DFT results

PBEsol predicts that La₂FeAlO₆ (lanthanum iron aluminum oxide) (space group P4/mmm) has a DOS near EF (about ±0.2 eV) of 0.324 states/eV per atom, a spin polarization around the Fermi energy of -79.96 % and a highest spin moment of any atom of 1.134 Bohr magnetons.
HSE06 gives a sheet of Sn₃PbS₂Se₂ (biaxial in-plane strain ε = +4.5%) a calculated bandgap energy of 1.96 eV.
PBEsol predicts that half-Heusler HoPtSb has a total magnetic moment per atom of 1.26 μB per atom.
AM05 predicts that LuCoMnO4 (space group R3m) has a total magnetic moment per atom of 0.98 μB per atom.
When Cu2In (P63/mmc) is measured, a = 4.27, c = 5.24 Å (NiAs type). PBE predicts that eta-Cu2In (space group P63/mmc) has a density of 8.623 g/cm3, an avg. NN distance rNN of 2.618 angstrom, an a-axis length of 4.475 angstrom, a c-axis lattice parameter of 5.373 angstrom and a Cu-site bond distance averaged over the first neighbor shell of 2.836 angstrom.
When unstrained TlInS2 (C2/c) is measured, the band gap is 2.2 eV (indirect). GW (G0W0@PBE) predicts that TlInS₂-II (space group R3̄m) (+6.75% shear deformation between [0001] and [112̄0]) has a calculated bandgap energy of 0.90 eV.
PBE predicts that HfSiC₂ (space group P3m1) (biaxial ε∥ = -1.5%, (0001) plane) has a strain component in the direction normal to (0001) of 0.750 %.
PBEsol gives Li₂TaNbO₆ (lithium tantalum niobium oxide) (space group C2) an electron effective mass of 1.67 mₑ.
PBE+U gives FeCo₃Ni₈O₁₆ (iron cobalt nickel oxide) (space group R3m) a total magnetic moment per atom of 0.18 μB per atom.
PBEsol predicts that HfCoNiSi2 (space group I-4m2) (+0.75% biaxial strain in the (100) plane) has a DOS near EF (about ±0.2 eV) of 0.709 states/eV per atom, a spin polarization around the Fermi energy of 5.94 %, a highest spin moment of any atom of 0.248 Bohr magnetons, an energy relative to the unstrained structure of 1.423 meV/atom and an average of the two in-plane principal stresses (tension taken as positive) of 2.305 GPa.
LDA gives intermetallic HfW (space group Cmmm) an average volume per atom of 17.3 Å³/atom.
revPBE predicts that InAlN₂ (indium aluminum nitride) (space group P3m1) (biaxial ε∥ = -1%, (0001) plane) has an average volume per atom of 13.4 Å³/atom.